DFT results

| Crystal | Symmetry | Method | Width of the photon-energy range with hyperbolic dispersion [eV] | Interband ε2 averaged over 800–2500 nm |
|---|---|---|---|---|
| LaAu2Al2 | P4/nmm | r2SCAN | 0.00 | 30 |
| Y2Mg3Pd2 | C2/m | r2SCAN | 0.00 | 42 |